{"formula": "zirconium hafnium selenide (ZrHf2Se6)", "sg": "P-31m", "xc": "SevenNet-0+D3(BJ) (machine-learned potential)", "isotropic shear modulus μ (Hill approximation) [GPa]": 19.46, "polycrystalline Young's modulus (Hill) [GPa]": 49.41, "elastic constant C11 [GPa]": 95.98, "elastic constant C12 [GPa]": 30.69, "elastic constant C13 [GPa]": 14.55, "elastic constant C33 [GPa]": 42.20}
{"formula": "In5NP4", "sg": "R3m", "xc": "PET-MAD-S 1.6+D3(BJ) (machine-learned potential)", "isotropic shear modulus μ (Hill approximation) [GPa]": 33.21, "polycrystalline Young's modulus (Hill) [GPa]": 86.83, "elastic constant C11 [GPa]": 124.4, "elastic constant C12 [GPa]": 52.03, "elastic constant C13 [GPa]": 43.48, "elastic constant C33 [GPa]": 149.8}